DFT results

When a neutral Mg-on-Ge antisite in MgGeP2O8 in C2/m (48-atom cell, from the pure elements) is calculated with GGA-PBEsol, the formation energy E_f is 0.6 eV.
When Hf₂AlB₆ in P6/mmm, hexagonal is calculated with PET-OMat-S (machine-learned potential), the B_0 is 210 GPa.
We ran GGA-PBEsol on CsRbInBr₅ in Pmmm, orthorhombic and found that its maximum zone-centre vibrational frequency of the computational cell is 194.5 cm^-1.
We ran HSE06 hybrid DFT on Pd substituting for Pt (next to 10 Pt and 2 W) in WPt8 in I4/mmm (1 in 24) and found that its substitution energy E_sub is 0.0 eV.
When LaIrRhSnP in P4/nmm, tetragonal is calculated with r2SCAN+SOC, the DOS near E_F (about ±0.4 eV) is 0.428 states/eV per atom.
We ran BEEF-vdW on Sr₃In₄Al₂(010) surface in C2/m, monoclinic (9.7 Å film) and found that its E_vac − E_F is 3.8 eV.
When PbN₃Br in P2₁/m, monoclinic is calculated with HSE06 hybrid DFT, the volume per atom is 19 Å³ per atom.
We ran HSE12s on CdHg₄Se₂Te₃(112̄0) surface in R3m, rhombohedral (9.0 Å film) (remark: doubtful: the cells may differ in a second way, such as a distortion that only some of them made, so their differences needn't come from the stated change) and found that its calculated band-gap energy is 1.4 eV.
We ran r2SCAN+D3(BJ) on ZrTe₂ in Cmc2₁, orthorhombic and found that its lattice constant a is 3.988 Å, its b lattice parameter is 6.890 Å, its cell length c is 13.75 Å, its ρ is 6.092 g/cc, its average distance from each atom to its closest neighbor is 2.900 Å and its Te–neighbour distance averaged over the 3 closest atoms is 2.903 Å. When ZrTe2 (P-3m1) is measured, the density is 6.38 g/cm³.
We ran GGA-PBEsol on Ac₄CoCl₅(100) surface in Immm, orthorhombic (8.0 Å film) and found that its calculated band-gap energy is 0.0 eV.
When a molybdenum atom occupying a zirconium lattice site (Mo_Zr) in Sc₂ZrN₃ in P3̄m1, trigonal (1 in 4) is calculated with GGA-PBEsol, the DOS near E_F (about ±0.4 eV) is 0.233 states/eV per atom.
When MgZnMo₂O₈ in P2, monoclinic is calculated with PET-OMAD-S (machine-learned potential), the volume per atom is 11 Å³ per atom.